Computed values

Task: estimate the r²SCAN result for Mn$_3$Co$_4$Ge (manganese cobalt germanide) (#139).
Answer: ΔH$_f$ -0.15 eV per atom

Task: estimate the r²SCAN result for Rb2TiTe3O12 (R-3m).
Answer: ΔH$_f$ -1.71 eV per atom